Computed values

Task: estimate the RPBE result for Cu impurity at the hcp-Ru Σ13(31-40)[0001] STGB (one solute atom per 0.83 nm²) (remark: the same calculation in r2SCAN missed its lab check).
Answer: E_seg,min (from a bulk Ru substitutional site, negative if bound) -0.64 eV